{"formula": "tetragonal Ag2 O12 Sr1 V4", "sg": "P4/nbm, tetragonal", "xc": "r2SCAN shifted to the HSE06 gap", "onset of direct absorption at 1 per μm [eV]": 3.33, "theoretical onset above band gap [eV]": 0.00, "onset of direct absorption at 10 per μm [eV]": 3.38, "direct absorption at 589 nm [per μm]": 0.00, "efficiency of an ideal solar cell 0.5 μm thick by direct absorption [%]": 2.1}
{"formula": "monoclinic F6 K1 Li2 Mo1", "sg": "C2, monoclinic", "xc": "r2SCAN+U shifted to the HSE06 gap", "onset of direct absorption at 1 per μm [eV]": 8.01, "theoretical onset above band gap [eV]": 3.49, "onset of direct absorption at 10 per μm [eV]": 8.39, "direct absorption at 589 nm [per μm]": 0.00, "efficiency of an ideal solar cell 0.5 μm thick by direct absorption [%]": 0.0}
{"formula": "monoclinic Gd1 O6 Y3", "sg": "C2, monoclinic", "xc": "r2SCAN shifted to the HSE06 gap", "onset of direct absorption at 1 per μm [eV]": 5.60, "theoretical onset above band gap [eV]": 0.13, "onset of direct absorption at 10 per μm [eV]": 6.33, "direct absorption at 589 nm [per μm]": 0.00, "efficiency of an ideal solar cell 0.5 μm thick by direct absorption [%]": 0.0}
{"formula": "hexagonal Ga1 In1 S3", "sg": "P61, hexagonal", "xc": "r2SCAN shifted to the HSE06 gap", "onset of direct absorption at 1 per μm [eV]": 3.30, "theoretical onset above band gap [eV]": 0.14, "onset of direct absorption at 10 per μm [eV]": 3.85, "direct absorption at 589 nm [per μm]": 0.00, "efficiency of an ideal solar cell 0.5 μm thick by direct absorption [%]": 2.3}